DFT results

Q: What does DFT-r2SCAN give for Ni2Co3 (space group #139) (remark: without LO-TO splitting)?
A: The highest optical phonon frequency at Γ is 246 cm⁻¹.

Q: What does DSH give for Bi2STeCl2 (space group #156)?
A: The calculated minimum vertical band gap is 1.939 eV.